First-principles data

According to transition-state theory on HSE06-D3(BJ)//r2SCAN+rVV10, the reaction [C6H6N]* + GaCl3 → Cl* + [C6H6N]GaCl2 at a full inhibitor layer of aniline (bound by aniline + OH* → C6H6N* + H2O; 4.2 per nm²), less one molecule per cell, on amorphous HfO$_{2}$ film surface with an areal OH density of 6.7/nm² (cell footprint 1.19 nm², gas pressure set to 10 Pa) (remark: not checked against measurements; from a constrained structure, not a true saddle; in the adsorbed product the ligand only bridges to the surface; one patch of a glass that a learned potential made; with estimated vibrations) has a log10(r$_{net}$ / s⁻¹) per site at 150 °C, competing reactions neglected of 3.8, a log10(r$_{net}$ / s⁻¹) per site at 250 °C, competing reactions neglected of 4.1 and a log10(r$_{net}$ / s⁻¹) per site at 350 °C, competing reactions neglected of 3.6.